With PBEsol+DMFT, we obtain for a neutral Mo_Te center in W3MoS6Te2 (P-6m2) (36-atom simulation cell) a largest lasting moment of a d shell in the paramagnet of 0.473 μB and a largest instantaneous moment of a d shell of 1.811 μB. With PBEsol+DMFT, we obtain for Hf2NbAg (P4/mmm) a largest lasting moment of a d shell in the paramagnet of 0.176 μB, a largest instantaneous moment of a d shell of 1.746 μB and a mass enhancement of the quasiparticles of 1.056.